DFT results

Task: estimate the SCAN+rVV10 result for monoclinic Bi4Te4SO (P2/m) (remark: doubtful: the cell and its end members may not have kept one structure).
Answer: mixing energy relative to Bi2Te2S and Bi2Te2O in the R-3m structure 22.03 meV/atom